DFT results

| Crystal | System | Theory | Remark | ¹⁷O NMR quadrupolar coupling parameter C_Q [MHz] | Electric field gradient asymmetry parameter |
|---|---|---|---|---|---|
| amorphous InGaZnO4 of low density (5.24 g/cm³) | O atom (bonded to 1 In, 1 Ga and 1 Zn at 1.80 to 2.17 Å) (the higher in coupling of 2 such), defect-free, quenched sample 6 | r2SCAN | such values missed their lab check; a learned potential made the glass | 5.41 | 0.47 |